Compound; Symmetry; Case; Functional; Remark; Sn–N nearest-neighbour bond length for charge +1 [Å]; Displacement of Sn from the lattice site in charge state +1 [Å]; Sn–N nearest-neighbour bond length for charge 0 [Å]; Displacement of Sn from the lattice site in charge state 0 [Å]; Sn–N nearest-neighbour bond length for charge -2 [Å]; Displacement of Sn from the lattice site in charge state -2 [Å]
orthorhombic Si2CN4 (silicon carbodiimide nitride); #41; Sn-on-Si substitution (Sn_{Si}); DD-RSH-CAM; this charge state isn't settled; 1.95; 0.10; 1.96; 0.21; 2.16; 0.72